Computed values

reaction MoH2Cp2* → MoH2(cyclo[CCHCHCHCH])(Cp)* + H* on Si-terminated tetragonal MoSi2(112) by optB88-vdW//rev-vdW-DF2 (remark: the same calculation in rev-vdW-DF2 missed its lab check; the surface itself rearranges; the barrier may be too low, as DFT didn't follow the whole path; a much lower path may exist) → ETS − EIS, with the adsorbed reactant as initial state 1.30 eV, energy of the activated complex relative to the reactant in the gas phase -0.10 eV
the gas-phase reaction HfF3Cl → HfF2Cl + F by CCSD(T)//PBE0-D3(BJ) (remark: not checked against measurements) → enthalpy of bond dissociation at 298 K 671.8 kJ mol⁻¹
a stack of MoS2, MoS2 and WS2 (bottom to top) in AbA BaB AbA stacking, sites lettered from the bottom, anions in capitals, strained to a common lattice by optB86b-vdW (remark: not checked against measurements) → in-plane lattice parameter a 3.164 Å, interlayer binding energy Eb per interface 25.32 meV/Å^2, out-of-plane potential difference (top minus bottom, in vacuum) 34.5 mV, P_2D (out of plane, positive upward) 0.305 pC/m
Ni diffusion along the bcc W Σ3[1-10](111) STGB by DFT-r2SCAN (remark: this method missed its lab check) → E_seg relative to the most stable bulk W site (negative = bound) -2.06 eV